Computed values

Formula	Symmetry	System	Functional	Result
MgZnTe2	#156	+4.5% equibiaxial strain in (11-20), other strain components zero	DFT-PBEsol	total energy per atom referenced to zero strain 34.01 meV/atom; average in-plane stress (tensile positive) 3.646 GPa
Ca4PdO6	#167	-3.6% equibiaxial strain in (0001), other strain components zero	PET-MAD-S 1.6 (machine-learned potential)	total energy per atom referenced to zero strain 29.23 meV/atom; average in-plane stress (tensile positive) -11.22 GPa
In2SiGeO7	#8	uniaxial strain ε = -0.8% along [001]	DFT-PBEsol	total energy per atom referenced to zero strain 0.365 meV/atom; applied uniaxial stress (σ > 0 for tension) -1.051 GPa
SnGe2SiO8	Cmm2	+1% biaxial strain in the (001) plane	MACE-MPA-0+D3(BJ) (machine-learned potential)	total energy per atom referenced to zero strain 2.186 meV/atom; average in-plane stress (tensile positive) 3.507 GPa
Ti7NiSi8	#6	+1.2% (001) biaxial strain	SevenNet-l3i5 (machine-learned potential)	total energy per atom referenced to zero strain 3.199 meV/atom; average in-plane stress (tensile positive) 2.869 GPa
LiCd5O3F5	#160	-0.5% (0001) biaxial strain	DFT-PBEsol	total energy per atom referenced to zero strain 0.280 meV/atom; average in-plane stress (tensile positive) -0.531 GPa
rutile ferrous fluoride	-	applied [110]–[001] shear of +3.38%	MACE-MPA-0 (machine-learned potential)	total energy per atom referenced to zero strain 1.283 meV/atom; stress in shear 0.943 GPa
rock-salt SrSe	Fm-3m	+2.4% uniaxial strain along [001], other dimensions held	SevenNet-0 (machine-learned potential)	total energy per atom referenced to zero strain 4.262 meV/atom; applied uniaxial stress (σ > 0 for tension) 1.676 GPa
AgBiO2	R-3m	+1.5% biaxial strain in the (0001) plane, other dimensions held	PET-MAD-S 1.6+D3(BJ) (machine-learned potential)	total energy per atom referenced to zero strain 4.533 meV/atom; average in-plane stress (tensile positive) 2.583 GPa
SiGe7	Amm2	+2% uniaxial strain along [010]	Tersoff (force field)	total energy per atom referenced to zero strain 3.994 meV/atom; applied uniaxial stress (σ > 0 for tension) 2.860 GPa
TiCo6Ge6	#191	-3.6% equibiaxial strain in (11-20), other strain components zero	CHGNet 0.3.0 (machine-learned potential)	total energy per atom referenced to zero strain 44.63 meV/atom; average in-plane stress (tensile positive) -16.57 GPa
GeSi2N4	Imma	+2.4% uniaxial strain along [100]	DFT-PBEsol	total energy per atom referenced to zero strain 8.082 meV/atom; applied uniaxial stress (σ > 0 for tension) 12.17 GPa
PtNiAlAs	Pmn21	-0.75% biaxial strain in the (001) plane	PET-MAD-S 1.6 (machine-learned potential)	total energy per atom referenced to zero strain 0.602 meV/atom; average in-plane stress (tensile positive) -0.876 GPa
GeSi2O6	#5	applied [010]–[100] shear of +3%	rigid-ion Morse (force field)	total energy per atom referenced to zero strain 1.369 meV/atom; stress in shear 1.064 GPa
GeCSe4	#9	applied [100]–[010] shear of +1.12%	PET-OMAD-S (machine-learned potential)	total energy per atom referenced to zero strain 0.133 meV/atom; stress in shear 0.168 GPa
niobium(V) oxide (Nb2O5)	#25	-1.6% (010) biaxial strain	PET-OMat-S (machine-learned potential)	total energy per atom referenced to zero strain 8.752 meV/atom; average in-plane stress (tensile positive) -6.919 GPa